DFT results

A neutral bismuth antisite on the strontium site in Sr2Bi2O5 (No. 14) (36-atom supercell, elemental reference states) was studied in SevenNet-0+D3(BJ) (machine-learned potential), where its formation enthalpy equals 4.02 eV.
Within DFT-PBEsol, a neutral rhodium-site vacancy (next to 12 Rh) in MoRh7 (No. 225) (Rh-rich environment, 32 atoms per supercell) is found to have a formation enthalpy of 2.17 eV.
A neutral Bi vacancy in KCu2BiCl6 (R-3) (40-atom cell, from the pure elements) was studied in hybrid DFT (HSE06) (remark: doubtful: it includes the strain energy of another functional's geometry), where its formation enthalpy equals 3.04 eV.
Within DFT (r2SCAN), neutral carbon at an interstitial site in HfVAl2 (No. 123) (32-atom supercell, elemental reference states) is found to have a formation enthalpy of -0.14 eV.